Calculated properties

| Crystal | Case | Method | Remark | Result |
|---|---|---|---|---|
| amorphous HfO2 with 6.7 OH per nm² | reaction [C6H6N]* + Hf(OiPr)4 → OiPr* + [C6H6N]Hf(OiPr)3 (Hf(OiPr)4 = tetraisopropoxohafnium) at a full inhibitor layer of aniline (bound by aniline + OH* → C6H6N* + H2O; 4.2 per nm²), less one molecule per cell,, 1.19 nm² cell, gas at 10 Pa | transition-state theory on HSE06-D3(BJ)//r2SCAN+rVV10 | not checked against measurements; crowded by its periodic images; from a constrained structure, not a true saddle; one patch of a glass that a learned potential made; with estimated vibrations | Arrhenius activation energy at 250 °C, relative to the adsorbed state 0.72 eV; base-10 logarithm of the unimolecular rate constant from the adsorbed state in s⁻¹ at 250 °C 2.2 |
| clean (100) surface of TiN | bis(acetylacetonato)dicarbonylruthenium adsorbed, lateral cell area: 1.78 nm² | r2SCAN+rVV10 | not checked against measurements; the adsorbed molecule has a nearly broken bond | adsorption energy for molecular (undissociated) adsorption, negative if favourable -3.67 eV |
| (101)-oriented α-cristobalite SiO2 with single ≡Si–OH groups at a surface concentration of 4.9 nm⁻² | tricarbonyl(trimethylenemethane)ruthenium adsorbed on a full inhibitor layer of (dimethylamino)trimethylsilane (bound by SiMe3(NMe2) + H* → SiC3H9* + C2H7N; 2.5 per nm²), 1.63 nm² slab cell, gas phase at 10 Pa | transition-state theory on optB88-vdW//r2SCAN+rVV10 | not checked against measurements; with estimated vibrations | log10 of the equilibrium site occupancy (fraction of sites) by the intact molecule at 250 °C, neglecting reactions -8.5 |
| W (110), bare | reaction Hf(NMe2)4 → C8H23HfN4* + H* (by C-H scission; Hf(NMe2)4 = tetrakis(dimethylamido)hafnium) at a full inhibitor layer of (dimethylamino)dimethyl(3,3,3-trifluoropropyl)silane (bound by SiMe2(C2H4CF3)(NMe2) → SiC6H13NF3* + CH3*; 1.3 per nm²), less one molecule per cell,, 1.48 nm² slab cell, gas phase at 10 Pa | transition-state theory on optB88-vdW//r2SCAN+rVV10 | not checked against measurements; with estimated vibrations | Arrhenius activation energy at 250 °C, relative to the adsorbed state 0.43 eV; base-10 logarithm of the unimolecular rate constant from the adsorbed state in s⁻¹ at 250 °C 8.9; log10 of the back-reaction rate constant in s⁻¹ at 250 °C 1.5; log10 of the reaction probability per surface collision at 250 °C 0.0 |